Crystal & Space group & Case & Method & Remark & Result \\
\hline
La$_6$PSb$_5$ & C2/m, monoclinic & (010) facet, 20.3 Å thick film & HSEsol & - & calculated E$_{gap}$ 0.00 eV \\
MnIr$_3$Al$_2$ & P-3m1, trigonal & - & MACE-MPA-0 (machine-learned potential) & without LO-TO splitting & highest Γ-point phonon frequency 314 cm-1 \\
MnFeS$_3$ & P2$_1$/m, monoclinic & (100) facet, 11.1 Å thick film & DFT (r2SCAN) & doubtful: the cell isn't fully relaxed & density of states N(E) averaged over approximately E$_F$ ± 0.2 eV 0.478 states/eV per atom; spin polarisation near the Fermi level 44.79 %; largest atomic spin magnetic moment 3.516 μ_B \\
Ru2CoAl3 & P4/mmm & - & MS0 & - & density of states N(E) averaged over approximately E$_F$ ± 0.4 eV 0.586 states/eV per atom \\
ordered PbS$_{0.2}$Te$_{0.8}$ & C2/m, monoclinic & neutral Pb vacancy (V$_{\mathrm{Pb}}$) (site 2 of 3), pure-element reservoirs, 30-atom supercell & DFT (r2SCAN) & - & defect formation enthalpy ΔH$_f$ 2.25 eV \\
NbCo$_5$ & F-43m, cubic & substitutional Ta on the Nb site (Ta$_{\mathrm{Nb}}$), 1 in every 4 substituted & DFT (r2SCAN) & - & density of states N(E) averaged over approximately E$_F$ ± 0.4 eV 1.149 states/eV per atom; spin polarisation near the Fermi level -59.79 %; net spin magnetisation per cell 29.94 μ_B; largest atomic spin magnetic moment 1.767 μ_B \\
ZrNiZn$_3$ & P-1, triclinic & substitutional Cd on the Zn site (Cd$_{\mathrm{Zn}}$) (6-fold site), 1 in every 18 substituted & r2SCAN+rVV10 & - & density of states N(E) averaged over approximately E$_F$ ± 0.4 eV 0.528 states/eV per atom \\
Ba$_2$TaS$_2$Se$_2$ & I4/mmm, tetragonal & neutral Se vacancy (V$_{\mathrm{Se}}$), supercell size: 35 atoms & DFT (r2SCAN) & - & max. displacement of host atoms 0.280 angstrom \\
GaAlBN3 & Cmc21 & neutral Al-on-B antisite, 24-atom cell, from the pure elements & PET-OMat-S+D3(BJ) (machine-learned potential) & - & defect formation enthalpy ΔH$_f$ -0.91 eV \\
HfZr$_2$Ga$_2$ & P4/mbm, tetragonal & (100) facet, 10.8 Å thick film & DFT (PBEsol) & - & density of states N(E) averaged over approximately E$_F$ ± 0.2 eV 1.219 states/eV per atom \\
SrCu$_2$Se$_2$ & P-3m1, trigonal & (11-20) facet, 8.2 Å thick film & r2SCAN+D3(BJ) & - & γ$_{surf}$ 0.64 J/m2 \\
Ti$_5$CuSb$_2$ & C2/c, monoclinic & neutral antisite Sb on the Cu sublattice (Sb$_{\mathrm{Cu}}$), pure-element reservoirs, 32-atom supercell & hybrid DFT (HSE06) & doubtful: it includes the strain energy of another functional's geometry & defect formation enthalpy ΔH$_f$ -2.12 eV \\
Hf$_2$Ta$_2$Se$_7$Te & Pm, monoclinic & substitutional Bi on the Se site (Bi$_{\mathrm{Se}}$) (site 5 of 7), 1 in every 14 substituted & HSE06+D3(BJ) & - & substitution energy 2.33 eV \\
Ca$_2$ScBiO$_6$ & P2$_1$/c, monoclinic & (010) facet, 8.6 Å thick film & hybrid DFT (HSE06) & - & EA 4.27 eV \\
Sc$_3$ZnGa$_3$Ge$_2$ & P-62m, hexagonal & (10-10) facet, 11.8 Å thick film & DFT (LDA) & - & density of states N(E) averaged over approximately E$_F$ ± 0.2 eV 0.442 states/eV per atom \\
Hf3ZrC3N & Cm & P substituting for N (next to 3 Hf and 3 Zr), 1 in 6 & DFT (PBEsol) & doubtful: it relaxed to a cell whose proportions differ from the given one's by over 8% & substitution energy 2.61 eV \\
CrS2 & R3m & sheet, 3 layers & r2SCAN+D3(BJ) & - & electron effective mass m* 0.83 m0 \\
HgZn$_5$Te$_6$ & P-4m2, tetragonal & - & AK13 & - & calculated largest gap near E$_F$ 1.611 eV; calculated gap between the highest occupied and lowest unoccupied levels 1.611 eV \\
HfSnGe$_2$O$_8$ & Imm2, orthorhombic & (010) facet, 9.9 Å thick film & r2SCAN+D3(BJ) & - & valence band maximum below the vacuum level 7.35 eV \\
Co$_3$Pd & I4/mmm, tetragonal & substitutional Cu on the Co site (Cu$_{\mathrm{Co}}$) (site 2 of 2), 16.7% Cu-doped & PBEsol+DMFT & - & max. long-lived d moment (PM state) 1.580 μ_B; maximum short-time (τ = 0) d-shell moment 1.857 μ_B \\
Nb4SnC2S & P-6m2 & - & r2SCAN+rVV10 & - & density of states N(E) averaged over approximately E$_F$ ± 0.4 eV 0.439 states/eV per atom \\
IrRhZnSi & F-43m, cubic & - & DFT (r2SCAN) & - & formation enthalpy -0.57 eV per atom \\
zirconium tetrafluoride (ZrF$_4$) & P2$_1$/c, monoclinic & (001) facet, 15.3 Å thick film & vdW-DF3-opt1 & doubtful: it includes the strain energy of another functional's geometry & γ$_{surf}$ 0.76 J/m2 \\
LaAuCu$_2$ & R3m, rhombohedral & (11-20) facet, 8.6 Å thick film & r2SCAN+rVV10 & doubtful: it includes the strain energy of another functional's geometry & γ$_{surf}$ 1.33 J/m2 \\
MgRh$_2$Pt & P4/mmm, tetragonal & substitutional Pb on the Mg site (Pb$_{\mathrm{Mg}}$), 1 in every 8 substituted & hybrid DFT (HSE06) & - & substitution energy 1.44 eV \\
Cd$_3$HgZn$_6$S$_{10}$ & Pm, monoclinic & - & DFT (PBEsol) & - & crystallographic density D$_x$ 4.846 g cm⁻³; average nearest-neighbor distance ⟨d$_{NN}$⟩ 2.359 angstrom; length of lattice vector a 6.762 angstrom; unit-cell edge length b 3.912 angstrom; lattice constant c 16.36 angstrom; interaxial angle β in the conventional cell 97.95 deg \\
Ca$_4$Ag$_2$Ga & R-3m, rhombohedral & (10-11) facet, 13.1 Å thick film & hybrid DFT (HSE06) & - & density of states N(E) averaged over approximately E$_F$ ± 0.2 eV 0.448 states/eV per atom \\
barium azide (BaN$_6$) & P2$_1$/m, monoclinic & (010) facet, 6.5 Å thick film & HISS & - & valence band maximum below the vacuum level 6.32 eV \\
Sc$_3$TiN$_4$ & Cmmm, orthorhombic & neutral antisite Ti on the Sc sublattice (Ti$_{\mathrm{Sc}}$) (site 1 of 2), pure-element reservoirs, 32-atom supercell & DFT (PBEsol) & - & defect formation enthalpy ΔH$_f$ 0.62 eV \\
Zr$_2$TiMoC$_4$ & C2/m, monoclinic & - & HISS & - & density of states N(E) averaged over approximately E$_F$ ± 0.4 eV 0.255 states/eV per atom \\
Ru$_2$AuAl$_3$ & P4/mmm, tetragonal & (110) facet, 10.9 Å thick film & MS0 & doubtful: it includes the strain energy of another functional's geometry & γ$_{surf}$ 2.02 J/m2 \\
GdLa$_2$O$_3$ & - & (10-10)-cut slab, film thickness ~9 Å, plane indexed on the ordered lattice, Y replacing the outermost La atoms & DFT (PBEsol) & - & average nearest-neighbor distance ⟨d$_{NN}$⟩ 2.313 angstrom; z$_{max}$ − z$_{min}$ of the atomic positions 7.522 angstrom; distance from a substituted site to the nearest host atom in the film 2.272 angstrom \\